DFT results

At the crystal optics for second-harmonic generation (r2SCAN+rVV10's bands, shifted to HSE06's gap) level, KSnH₃ in R3m (wavelength: 1064) shows a birefringence at 1064 nm of 0.058 and a short-wavelength phase-matching limit of the SHG output of 665 nm.
According to crystal optics for second-harmonic generation (r2SCAN's bands, shifted to HSE06's gap), GaSbO₄ in P2₁2₁2 (wavelength: 1064) has a birefringence at 1064 nm of 0.043 and a short-wavelength phase-matching limit of the SHG output of 528 nm.